DFT results

| compound | theory | remark | reaction enthalpy ΔH at T = 298 K [eV] |
|---|---|---|---|
| reaction MoH2(EtCp)2(g) + 28 N2O(g) → Mo(s) + 14 CO2(g) + 10 H2(g) + 28 N2(g) | ωB97M(2) with measured sublimation enthalpies | the same calculation in ωB97M-V missed its lab check | -82.08 |